Simulation summary

- tetragonal GaAl₂P₂Sb in I4̄m2, (100) slab, 10.0 Å film: HSE06 calculated energy gap 1.0 eV
- tetragonal Ta₄W in I4/m, (100) slab, 3.6 Å film: r2SCAN calculated energy gap 0.0 eV
- monoclinic Ca₂AgGaN in P2₁/m, (010) slab, 5.4 Å film: PBEsol workfunction 3.0 eV
- rhombohedral La₈SnBi₄Te₃ in R3̄m, Bi-site Mo (MoBi) (site 1 of 2), 1 in 8: r2SCAN lattice parameter a 9.301 angstrom, cell parameter along the c axis 22.76 angstrom, avg. dopant–NN distance (6 neighbors) 3.028 angstrom, volumetric strain based on volume per atom -0.830 %
- tetragonal Sr₂Mg₃GaSn₄ in P4̄m2, neutral B in an interstitial position (Bᵢ), 30-atom cell, from the pure elements: r2SCAN+SOC (remark: doubtful: it includes the strain energy of another functional's geometry) formation enthalpy 2.3 eV
- MnRh2S4 in I41/amd: PBEsol+SOC max. atomic spin moment ms 3.910 μB, max. abs. orbital moment on a single atom 0.014 μB
- tetragonal PdPtGe in P4/nmm: PBEsol K0 186 GPa
- Cu2Ni3Ge2 in R-3m, (0001) surface, 12.3 Å film: r2SCAN near-Fermi-level density of states (DOS, window half-width ≈ 0.2 eV) 0.404 states/eV per atom